DFT results

- H2CdO2 [P-3m1], -2.4% biaxial strain in the (0001) plane: PBE+D3(BJ) lowest zone-center optical phonon frequency (negative if imaginary) 242.8 cm^-1, average high-frequency dielectric constant 3.509, polarization-averaged long-wavelength refractive index 1.873, birefringence n∥ − n⊥ relative to the optic axis -0.174 [experiment: unstrained H2CdO2 (P-3m1): refractive index = 1.7 (at 589 nm, along c)]
- TiTa2NbCo8 [R3m]: DFT (PBEsol) a-axis length 4.682 Å, lattice parameter c 22.94 Å, mass per unit volume 11.14 g/cm3, ⟨dNN⟩ 2.447 Å
- Ba2ZnTeO6 [Fm-3m], -1% biaxial strain in the (001) plane: DFT (PBEsol) lowest zone-center optical phonon frequency (negative if imaginary) 98.61 cm^-1
- SnSi5C4Ge2 [P3m1], -1.2% uniaxial strain along [1-100]: GFN1-xTB (tight binding) DOS near EF (about ±0.4 eV) 0.134 states/eV per atom, E_strained − E_unstrained 1.416 meV atom⁻¹, uniaxial stress (tension positive) -2.190 GPa